{"compound": "a Σ5(310) grain boundary in Cu with C in hole 1", "method": "r²SCAN", "segregation energy normalised per defect [eV]": -0.61, "grain boundary formation energy [J/m²]": 0.485, "excess volume per unit grain boundary area [Å]": 0.407, "specific resistance AR [fΩ m²]": 0.616}